First-principles data

| crystal | space group | system | functional | remark | surface energy [J/m²] |
|---|---|---|---|---|---|
| Ni3Ga2Al | P4/mmm, no. 123 | (110) facet, 6.1 Å film | r2SCAN+rVV10 | - | 1.7 |
| USbTe | P4/nmm, no. 129 | (100) facet, 8.5 Å film | DFT (PBEsol) | - | 1.0 |
| In2Al3PAs4 | Cm, no. 8 | (010) facet, 8.2 Å film | r2SCAN meta-GGA | - | 0.7 |
| Zr3NbN3 | Cmcm, no. 63 | (001) facet, 11.5 Å film | SG4 | doubtful: it includes the strain energy of another functional's geometry | 1.8 |
| In3AsS3 | Cm, no. 8 | (010) facet, 10.1 Å film | DFT-LDA | doubtful: it includes the strain energy of another functional's geometry | 0.5 |
| Rh5In6 | Immm, no. 71 | (001) facet, 6.8 Å film | PET-MAD-S 1.6 (machine-learned potential) | - | 1.2 |
| Ti4IrCo | P4/mmm, no. 123 | (110) facet, 8.5 Å film | r2SCAN+rVV10 | doubtful: it includes the strain energy of another functional's geometry | 2.5 |
| BeZnGe2As4 | I-42m | (100) surface, 11.1 Å film | r2SCAN meta-GGA | - | 1.0 |
| YAu2Al2 | I4/mmm, no. 139 | (100) facet, 6.1 Å film | r2SCAN meta-GGA | - | 1.4 |
| Rb2Pd3S4 | Fddd, no. 70 | (010) facet, 5.4 Å film | HSE06 hybrid DFT | doubtful: it includes the strain energy of another functional's geometry | 0.7 |
| Ag2Te3 | Immm | (010) surface, 4.3 Å film | DFT (PBEsol) | - | 0.5 |
| CeOsSi3 | I4mm, no. 107 | (100) facet, 8.3 Å film | mBEEF | doubtful: it includes the strain energy of another functional's geometry | 1.5 |